compound  case  method  remark  electron affinity [eV]
Bi2 In1 S2 Sb1 Te4  isolated sheet  PBEsol0  doubtful  4.09